{"formula": "Mg3HgSe4", "sg": "P-43m", "xc": "r²SCAN+rVV10", "density [g/cm³]": 4.58, "energy above competing phases [meV/atom]": 31, "cohesive energy [eV/atom]": 3.26}